Simulation summary

DFT-r2SCAN predicts that monoclinic Tl$_3$HSe$_2$O$_8$ (C2/m, monoclinic) has an electron mass (at 8° from [101]) of 0.84 m_e, an electron mass (along b) of 1.4 m_e and an electron mass (at 7° from [10−1]) of 3.1 m_e. r2SCAN+U gives monoclinic MnZnBaF$_7$ (P2$_1$/c, monoclinic) an electron mass (at 2° from [101]) of 3.7 m_e and an electron mass (along b) of 25 m_e. r2SCAN+rVV10 gives rhombohedral YKTeS (R3m, rhombohedral) an electron mass (in the ab plane) of 0.49 m_e and an electron mass (along c) of 0.78 m_e. r2SCAN+rVV10 predicts that orthorhombic Er$_2$BaTe$_4$ (Pnma, orthorhombic) has an electron mass (along b) of 0.22 m_e, an electron mass (along c) of 0.58 m_e and an electron mass (along a) of 1.0 m_e. r2SCAN+U gives monoclinic CoCaTeO$_5$ (C2/c, monoclinic) an electron mass (at 15° from a) of 0.47 m_e, an electron mass (along b) of 0.50 m_e and an electron mass (at 15° from the normal to the ab plane) of 0.52 m_e. r2SCAN+U+rVV10 predicts that monoclinic RuFe$_2$Br$_8$ (C2/m, monoclinic) has an electron mass (along c) of 2.1 m_e. DFT-r2SCAN predicts that YPuO5 (C2/c) has an electron mass (at 3° from c) of 2.2 m_e, an electron mass (along b) of 3.0 m_e and an electron mass (at 3° from the normal to the bc plane) of 9.5 m_e. r2SCAN+rVV10 predicts that Ba5P2O2 (Fmmm) has an electron mass (along c) of 0.36 m_e, an electron mass (along a) of 0.47 m_e and an electron mass (along b) of 0.53 m_e. r2SCAN+rVV10 gives monoclinic RbBrCl$_6$ (C2/m, monoclinic) an electron mass (at 24° from the normal to the ab plane) of 0.60 m_e and an electron mass (along b) of 0.67 m_e. r2SCAN+rVV10 predicts that triclinic C$_{14}$H$_{18}$F$_6$N$_2$O$_2$ (P$\bar{1}$, triclinic) has an electron mass (at 8° from [01−1]) of 4.0 m_e, an electron mass (at 21° from [111]) of 18 m_e and an electron mass (at 4° from a) of 46 m_e. DFT-r2SCAN gives trigonal Pb$_2$K$_2$Ge$_2$O$_7$ (P$\bar{3}$, trigonal) an electron mass (in the ab plane) of 0.48 m_e and an electron mass (along c) of 1.1 m_e. DFT-r2SCAN predicts that monoclinic InPdRbF$_6$ (C2, monoclinic) has an electron mass (at 2° from [101]) of 29 m_e.